{"compound": "monoclinic Al4Si4As3P", "space_group": "Cm, #8", "method": "DFT-PBEsol", "remark": "doubtful", "mean electronic relative permittivity": 10.89, "long-wavelength refractive index (mean over directions)": 3.301}